First-principles data

Q: What does DFT (PBEsol) give for GaNbO4 [Pnc2] (remark: doubtful)?
A: The electron effective mass is 1.47 m_e.

Q: What does DFT (PBEsol) give for Cu4I3Cl [P-43m] (-1.5% biaxial strain in the (001) plane)?
A: The electron effective mass is 0.16 m_e.

Q: What does optB88-vdW give for C3H6N10O3 [P1] (remark: doubtful)?
A: The electron effective mass is 6.15 m_e.

Q: What does DFT (PBEsol) give for SrPdBr6 [R-3]?
A: The electron effective mass is 1.58 m_e.

Q: What does mBJ give for Ga2AlP3 [Cm] (-1% biaxial strain in the (010) plane) (remark: doubtful)?
A: The electron effective mass is 0.36 m_e.

Q: What does r²SCAN+SOC give for PbSnS2 [Amm2] (remark: doubtful)?
A: The electron effective mass is 0.23 m_e.

Task: estimate the HSE06+D3(BJ) result for ZrTeFI [R3m].
Answer: electron effective mass 0.96 m_e

Task: estimate the DFT (PBEsol) result for GaAl2N3 [Amm2] (in the InAl2N3 lattice).
Answer: electron effective mass 0.19 m_e

Q: What does r2SCAN meta-GGA give for CdGa4As4Se [Cm]?
A: The electron effective mass is 0.05 m_e.

Q: What does DFT-LDA give for BiCrI6 [C2]?
A: The electron effective mass is 1.36 m_e.

Task: estimate the vdW-DF-C09 result for BaAgPO4 [P-42c].
Answer: electron effective mass 0.48 m_e

Task: estimate the DFT-LDA result for BaSrCl4 [P4/mmm] (+2.4% biaxial strain in the (110) plane, other dimensions held).
Answer: electron effective mass 0.37 m_e